compound, space group, system, method, computed electronic band gap [eV], measured
CrGeTe3, R-3, -, PBE, 0.40, "band gap 0.6 eV (indirect, approximate)"
arsenopyrite FeAsS, -, -, HSE06, 1.28, band gap 0.78 eV
CsK2As7, P-1, -, r²SCAN+rVV10, 1.79, -
Tl2CdSnTe4, I-42m, -, HSE06, 1.05, -
Li2PdPb, F-43m, -, PBE, 0.00, -
BaSnF4, P4/nmm, -, PBE, 3.89, -
Sr2CaMgSi2, Pccm, -, HSE06, 0.73, -
CsMnBr2Cl3, Imma, -, r²SCAN+rVV10, 1.48, -
LaBiAl2O6, Imm2, -, HSE06, 4.77, -
BaSrPb, Pnma, -, HSE06, 0.43, -
CsHSO4, P2_1, -, r2SCAN, 6.34, -
Mg2Pb, Fm-3m, -, HSE06, 0.25, -
Cs2NpBr6, Fm-3m, -, r²SCAN+rVV10, 1.73, -
ZnIn2Se4, P-42m, -, r²SCAN+rVV10, 1.39, "ZnIn2Se4 (defect chalcopyrite, I-4): band gap 1.82 eV (photoelectric)"
SrSn2As2, R-3m, -, HSE06, 0.05, -
CaCuN, I4/mmm, spin-restricted, HSE06, 0.74, -
YWN3, P2_12_12_1, -, HSE06, 1.63, -
Na2PtO2F2, Pbam, -, HSE06, 3.04, -
RbLiBeF4, P6_3, -, an optimally tuned hybrid with spin-orbit coupling, 13.02, -
HfN, Pm-3m, -, r2SCAN, 0.00, "HfN (Fm-3m): band gap 0 eV (a metal, no gap)"
GeTe, R-3m, -, HSE06, 0.09, GeTe (R3m): optical gap 0.5 eV
NaGeH3, Pnma, -, r2SCAN, 2.61, -
NaSr2TcH6, Fm-3m, -, HSE06, 2.76, -
Pt3BrCl5, P21, -, HSE06, 2.19, -